Q: What does r2SCAN give for Ga on Al's site next to Hf on Al's site in wurtzite AlN in P63mc (in its lowest form at each charge) (remark: not checked against measurements)?
A: The algebraically smallest eigenvalue of P_ij, the elastic dipole tensor, in the +1 charge state with E_F at the valence-band edge (positive if the crystal expands) is 11.1 eV, the intermediate principal value of the elastic dipole tensor (positive = expansive) for charge state +1, Fermi level at the VBM is 11.3 eV and the P_1 in the +1 charge state for E_F = E_v (elastic dipole principal values ordered P_1 ≥ P_2 ≥ P_3, positive for dilatation of the crystal) is 15.8 eV.

Task: estimate the DD-r2SCAN result for the Al_Zn–Cu_Zn complex in wurtzite zinc oxide in P63mc, hexagonal (ground-state structure at each charge state q) (remark: not checked against measurements).
Answer: algebraically smallest eigenvalue of P_ij, the elastic dipole tensor, in the +1 charge state with E_F at the valence-band edge (positive if the crystal expands) -4.0 eV, intermediate principal value of the elastic dipole tensor (positive = expansive) for charge state +1, Fermi level at the VBM -2.1 eV and P_1 in the +1 charge state for E_F = E_v (elastic dipole principal values ordered P_1 ≥ P_2 ≥ P_3, positive for dilatation of the crystal) -0.5 eV